DFT results

Formula  Symmetry  Theory  Remark  Intrinsic carrier concentration at 300 K [per cm³]  Intrinsic carrier concentration at 600 K [per cm³]  Intrinsic carrier concentration at 900 K [per cm³]
SrSn4Te5  Immm  r²SCAN+SOC  The undoped crystal's own electrons and holes change the coefficient by 10 μV/K or more up to 10¹⁸ per cm³ at 600 K and up to 10¹⁹ at 900 K, and the second set's often at heavier doping and lower temperature too. Those values hang on the gap, and on giving electrons and holes the same relaxation time. r2SCAN usually makes a gap too narrow. HSE06 gives these bands a gap of 0.48 eV  3e+15  4e+17  4e+18
GaCd2AgSe4  Pm  r²SCAN+SOC  The undoped crystal's own electrons and holes change the coefficient by 10 μV/K or more up to 10²⁰ per cm³ at 300 K, up to 10²⁰ at 600 K and up to 10²⁰ at 900 K, and the second set's often at heavier doping and lower temperature too. Those values, of which some even have their sign reversed, hang on the gap, and on giving electrons and holes the same relaxation time. r2SCAN usually makes a gap too narrow. HSE06 gives these bands a gap of 0.02 eV  3e+19  7.3e+19  1.2e+20